Within TASK on r2SCAN geometries, heavily doped InGaZnO4 (R3m) in which 3.1×10²¹ zirconium atoms per cm³ replace 25% of the zinc atoms (crystal with separate Ga and Zn layers, neutral dopants in a periodic supercell, undoped r2SCAN lattice parameters, without SOC) (remark: not checked against measurements) is found to have a Fermi-surface band velocity as a fraction of the undoped band's, corrected for folding by the dopant superlattice of 0.94, a spectral weight of the unfolded band at the Fermi surface of 81 %, a relative Zr weight in the band's Fermi-surface states of 7.6 % and a fraction of the band on the replaced host atom prior to doping, at the Fermi surface of 1.9 %.
Within HSE06 on r2SCAN geometries, heavily doped InGaZnO4 (R3m) in which 1.4×10²¹ silicon atoms per cm³ replace 11.1% of the zinc atoms (crystal with separate Ga and Zn layers, neutral dopants in a periodic supercell, undoped r2SCAN lattice parameters, without SOC) (remark: not checked against measurements) is found to have a Fermi-surface band velocity as a fraction of the undoped band's, corrected for folding by the dopant superlattice of 1.02, a spectral weight of the unfolded band at the Fermi surface of 95 %, a relative Si weight in the band's Fermi-surface states of 0.6 % and a fraction of the band on the replaced host atom prior to doping, at the Fermi surface of 1.2 %.
Within LAK on r2SCAN geometries, 3C-SiC (F-43m) at a substitutional Te doping level of 4.5×10²⁰/cm³ (0.926% of Si sites) (periodically repeated neutral dopants, lattice constants fixed at the undoped r2SCAN values, no SOC) (remark: not checked against measurements) is found to have a Fermi-surface band velocity as a fraction of the undoped band's, corrected for folding by the dopant superlattice of 0.96, a spectral weight of the unfolded band at the Fermi surface of 82 %, a relative Te weight in the band's Fermi-surface states of 11 % and a fraction of the band on the replaced host atom prior to doping, at the Fermi surface of 0.7 %.
ZnO (P63mc) with Y on 2.78% of the Zn sites (1.2×10²¹ cm⁻³) (periodic array of neutral dopants, at the undoped r2SCAN lattice, no spin-orbit coupling) was studied in TASK on r2SCAN geometries (remark: not checked against measurements), where its Fermi-surface band velocity as a fraction of the undoped band's, corrected for folding by the dopant superlattice equals 1, its spectral weight of the unfolded band at the Fermi surface equals 97 %, its relative Y weight in the band's Fermi-surface states equals 1.3 % and its fraction of the band on the replaced host atom prior to doping, at the Fermi surface equals 1.2 %.
tin-doped 4H-SiC (P6_3mc) with [Sn_C] = 7.6×10²⁰ cm⁻³ (1.56% of that sublattice) (periodic supercell, dopant charge state q = 0, h site next to 4 Si, undoped r2SCAN cell parameters, site point group 3m, SOC not included) was studied in HSE06 on r2SCAN geometries (remark: not checked against measurements; another form is close in energy, and other methods may prefer it), where its conduction band velocity normalized to the undoped band's at the level one electron per dopant would reach (corrected for the dopant array's band folding) equals 0.98, its spectral weight of the unfolded conduction band at the level corresponding to one electron per dopant equals 96 %, its proportion of conduction-band wavefunction weight on Sn sites at EF assuming one electron per dopant equals 2.9 % and its projected weight of the undoped conduction band on the atom to be replaced, at the level one electron per dopant would reach equals 0.3 %.
Within DFT-r2SCAN, 4H-SiC (P63mc) with a substitutional As concentration of 1.0×10²¹/cm³ (2.08% of Si lattice sites) (uncharged dopants in a regular array, each on a quasi-cubic site next to 4 carbon atoms, r2SCAN lattice as before doping, 3m symmetry at the dopant, SOC ignored) (remark: not checked against measurements; another form is close in energy, and other methods may prefer it) is found to have a Fermi-surface band velocity as a fraction of the undoped band's, corrected for folding by the dopant superlattice of 0.95, a spectral weight of the unfolded band at the Fermi surface of 96 %, a relative As weight in the band's Fermi-surface states of 6.7 % and a fraction of the band on the replaced host atom prior to doping, at the Fermi surface of 1.2 %.
2H-WS2:As (P63/mmc, [As] = 5.7×10²⁰ cm⁻³, 1.56% of S sites) (bulk layered material, ordered neutral dopants, lattice constants fixed at pristine r2SCAN+rVV10 values, SOC neglected) was studied in LAK on r2SCAN+rVV10 geometries (remark: not checked against measurements), where its Fermi-surface band velocity as a fraction of the undoped band's, corrected for folding by the dopant superlattice equals 0.96, its spectral weight of the unfolded band at the Fermi surface equals 88 %, its relative As weight in the band's Fermi-surface states equals 2.8 % and its fraction of the band on the replaced host atom prior to doping, at the Fermi surface equals 0.5 %.
Within DFT-r2SCAN, SiGe:In (F-43m, N_In = 2.2×10²⁰ cm⁻³, 0.926% of Ge sites) (chemically ordered alloy, periodic neutral impurities, r2SCAN lattice of the undoped host, spin-orbit coupling neglected) (remark: not checked against measurements) is found to have a Fermi-surface band velocity as a fraction of the undoped band's, corrected for folding by the dopant superlattice of 0.96, a spectral weight of the unfolded band at the Fermi surface of 85 %, a relative In weight in the band's Fermi-surface states of 3.4 % and a fraction of the band on the replaced host atom prior to doping, at the Fermi surface of 0.6 %.